Crystal  Symmetry  Method  Remark  a-axis phonon-limited resistivity at 373 K [μΩ·cm]  ρb(373 K), phonon-limited [μΩ·cm]  c-axis phonon-limited resistivity at 373 K [μΩ·cm]  Orientationally averaged phonon-limited resistivity at 373 K [μΩ·cm]
LuAlSi  Cmcm  PBEsol + Boltzmann transport  the same calculation in r2SCAN missed its lab check  14.7  34.1  18.9  20.0